| crystal | space group | functional | remark | heat of formation [eV atom⁻¹] | expt. |
|---|---|---|---|---|---|
| ordered Ta₀.₅Nb₀.₅W₀.₅Mo₀.₅ | Imm2, #44 | PET-MAD-S 1.6 (machine-learned potential) | - | -0.09 | - |
| MgTiO₃ | P4mm, #99 | PBEsol | - | -2.83 | MgTiO3 (geikielite, rhombohedral, R-3): formation enthalpy = -1573 kJ/mol, or -3.2601 eV/atom (298 K) |
| Ba₂PtNiZn₆ | Fm3̄m, #225 | SevenNet-l3i5 (machine-learned potential) | - | -0.29 | - |
| PbSnBeSe₃ | I4mm, #107 | HSE06 | - | -0.36 | - |
| Co₂Pt₂NiAl | C2/m, #12 | MS-B86bl | doubtful: it includes the strain energy of another functional's geometry | -0.36 | - |
| Mg₂ZnAl | Amm2, #38 | LDA | - | -0.03 | - |
| PbBe₃S₃Se | Pmm2, #25 | HSE06 | - | -0.77 | - |
| Hf₂PtS₄Te₂ | P3m1, #156 | LDA | doubtful: it includes the strain energy of another functional's geometry | -1.08 | - |